First-principles data

Q: What does r2SCAN meta-GGA give for MgCdS2 [R3m] (at p = 1.5 GPa)?
A: The frequency of the lowest Γ-point optical mode (negative values denote imaginary frequencies) is 62.12 cm-1, the average lattice thermal conductivity at room temperature is 12.20 W/(m·K), the phonon thermal conductivity perpendicular to the c-axis at room temperature is 13.94 W/(m·K), the c-axis κ_lat at room temperature is 8.715 W/(m·K) and the mean κ_lat of the monoisotopic crystal at room temperature is 12.65 W/(m·K).

Task: estimate the rev-vdW-DF2 result for LiBaSb [P-6m2].
Answer: frequency of the lowest Γ-point optical mode (negative values denote imaginary frequencies) 77.24 cm-1

Q: What does rVV10 give for PtSBr2 [P2_1/m] (biaxially strained by +2% in the (100) plane)?
A: The frequency of the lowest Γ-point optical mode (negative values denote imaginary frequencies) is 37.64 cm-1.

Task: estimate the r2SCAN meta-GGA result for Ga3Bi3Te4Se2 [P-1].
Answer: frequency of the lowest Γ-point optical mode (negative values denote imaginary frequencies) -50.48 cm-1

Task: estimate the DFT (PBEsol) result for Cd2Zn4S3Se3 [P3m1] (biaxially strained by -0.5% in the (10-10) plane).
Answer: frequency of the lowest Γ-point optical mode (negative values denote imaginary frequencies) 26.77 cm-1

Q: What does SevenNet-0 (machine-learned potential) give for BaNi2Ge2O7 [I4/mmm] (remark: not the ground state)?
A: The frequency of the lowest Γ-point optical mode (negative values denote imaginary frequencies) is -119.0 cm-1.

Q: What does DFT (PBEsol) give for Ti3Mg2 [R-3m] (-2.4% biaxial strain in the (0001) plane)?
A: The frequency of the lowest Γ-point optical mode (negative values denote imaginary frequencies) is 151.1 cm-1.

Q: What does DFT (PBEsol) give for MgHgS2 [R3m]?
A: The frequency of the lowest Γ-point optical mode (negative values denote imaginary frequencies) is 43.23 cm-1.